Simulation summary

formula & symmetry & theory & result \\
\hline
monoclinic BaAsSe2 & C2 & r2SCAN+rVV10 & first-neighbor distance r(As–Se) 2.38 Å; first-neighbor distance r(Ba–Se) 3.22 Å \\
monoclinic La6SiBi2Te3 & C2/m & r2SCAN+rVV10 & first-neighbor distance r(La–Si) 3.05 Å; first-neighbor distance r(La–Bi) 3.24 Å; first-neighbor distance r(La–Te) 3.24 Å \\
tetragonal Y2NiRu & P4/mmm & r2SCAN & first-neighbor distance r(Y–Ru) 2.92 Å; first-neighbor distance r(Y–Ni) 2.93 Å \\
monoclinic Ba2PbNpO6 & C2/m & r2SCAN & first-neighbor distance r(Np–O) 2.07 Å; first-neighbor distance r(Pb–O) 2.48 Å; first-neighbor distance r(Ba–O) 2.66 Å \\